DFT results

Within r2SCAN+rVV10, the reaction Cl* + H* → HCl(g) (recombinative desorption) at neighbouring atoms of two dimers in one row (Si-Cl and Si-H) on H-terminated Ge(001)-(2×1) with one monolayer of Si on top, bare only at the reaction site (lateral cell area of 2.56 nm²) (remark: the saddle may be that of another motion) is found to have a d(Cl–H) at the TS (bond formed) of 1.37 angstrom, a R(Si-H) in the transition-state geometry, bond broken of 2.16 angstrom, a R(Si-Cl) in the transition-state geometry, bond broken of 3.70 angstrom and a lower bound on ν‡ (imaginary mode, absolute value) of 25 cm^-1.
Within r2SCAN+rVV10, the reaction Cl* + H* → HCl(g) (recombinative desorption) at the two atoms of one dimer (Si-Cl and Si-H) on H-covered silicon (001) surface with 2×1 periodicity, apart from the reaction site, containing one C atom in the nearest like top-layer site not bonded to the reaction site (lateral cell area of 2.36 nm²) (remark: the saddle may be that of another motion) is found to have a d(Cl–H) at the TS (bond formed) of 1.32 angstrom, a R(Si-H) in the transition-state geometry, bond broken of 2.45 angstrom, a R(Si-Cl) in the transition-state geometry, bond broken of 3.29 angstrom and a lower bound on ν‡ (imaginary mode, absolute value) of 19 cm^-1.
The etch step HCl(g) → Cl (on 3 Ag) + H (on 3 Ag) (HCl breaking its H-Cl bond) on (111)-oriented silver with a clean surface (A = 1.15 nm² per surface cell) was studied in r2SCAN+rVV10, where its interatomic Cl-H distance in the activated complex (bond cleaved by the reaction) equals 1.70 angstrom and its lower bound on the imaginary-mode wavenumber of the transition state equals 984 cm^-1.
The reaction Cl* + H* → HCl(g) (recombinative desorption) at neighbouring atoms of two dimers in one row (Si-Cl and Si-H) on otherwise H-terminated Si0.75Ge0.25(001)-(2×1) (lateral cell area of 2.41 nm²) was studied in r2SCAN+rVV10 (remark: one random arrangement of the alloy; the saddle may be that of another motion), where its d(Cl–H) at the TS (bond formed) equals 1.29 angstrom, its R(Si-H) in the transition-state geometry, bond broken equals 4.96 angstrom, its R(Si-Cl) in the transition-state geometry, bond broken equals 2.74 angstrom and its lower bound on ν‡ (imaginary mode, absolute value) equals 124 cm^-1.
The reaction Cl(g) + H* → HCl(g) (abstraction by a radical) at a surface Ge atom on hydrogen-terminated Ge(111) surface (lateral cell area of 1.25 nm²) was studied in r2SCAN+rVV10, where its d(Cl–H) at the TS (bond formed) equals 1.90 angstrom, its R(Ge-H) in the transition-state geometry, bond broken equals 1.60 angstrom and its lower bound on ν‡ (imaginary mode, absolute value) equals 473 cm^-1.
The reaction Cl* + H* → HCl(g) (recombinative desorption) at neighbouring atoms of two dimers in one row (Si-Cl and Si-H) on H-covered silicon (001) surface with 2×1 periodicity, apart from the reaction site, containing one subsurface Sn atom just under the reaction site (lateral cell area of 2.36 nm²) was studied in r2SCAN+rVV10, where its d(Cl–H) at the TS (bond formed) equals 1.37 angstrom, its R(Si-H) in the transition-state geometry, bond broken equals 2.16 angstrom, its R(Si-Cl) in the transition-state geometry, bond broken equals 3.40 angstrom and its lower bound on ν‡ (imaginary mode, absolute value) equals 150 cm^-1.
The reaction Cl* + H* → HCl(g) (recombinative desorption) with one atom from each of two neighbouring top atoms that aren't dimerised (SiH-Cl and SiH-H) on otherwise H-covered Si(001)-2×1, strained by +3.0% in its plane (2.51 nm² cell) was studied in r2SCAN+rVV10, where its d(Cl–H) at the TS (bond formed) equals 1.91 angstrom, its R(Si-H) in the transition-state geometry, bond broken equals 1.72 angstrom, its R(Si-Cl) in the transition-state geometry, bond broken equals 3.15 angstrom and its lower bound on ν‡ (imaginary mode, absolute value) equals 638 cm^-1.
Within r2SCAN+rVV10, the reaction Cl* + H* → HCl(g) (recombinative desorption) at neighbouring atoms of two dimers in one row (Si-Cl and Si-H) on otherwise clean Si0.25Ge0.75(001)-2×1, strained to the lattice of Si (−3.0%) (2.36 nm² cell) (remark: one random arrangement of the alloy; the saddle may be that of another motion) is found to have a d(Cl–H) at the TS (bond formed) of 1.29 angstrom, a R(Si-H) in the transition-state geometry, bond broken of 3.60 angstrom, a R(Si-Cl) in the transition-state geometry, bond broken of 2.74 angstrom and a lower bound on ν‡ (imaginary mode, absolute value) of 232 cm^-1.